Co3Ir in Imm2 was studied in MACE-MPA-0 (machine-learned potential), where its energy of mixing from Co and Ir in the P63/mmc structure equals 2.427 meV/atom.